r2SCAN gives a Ga atom (bonded to 5 O; 3.59 Å from the defect) at an O vacancy (charge 0; the missing O was bonded to 3 Ga; nearest metals Ga at 1.6 Å, Ga at 1.7 Å, Ga at 2.1 Å, Zn at 2.8 Å and Ga at 3.0 Å) in gallium zinc oxide (amorphous, 5 Ga per 1 Zn) (remark: not checked against measurements; a learned potential made the glass; with the core hole its sign may differ) an initial-state chemical shift of the Ga 1s binding energy from its mean in the defect-free film of -0.12 eV and a Ga 1s binding energy shift in the initial-state approximation, relative to the same atom without the defect of -0.07 eV.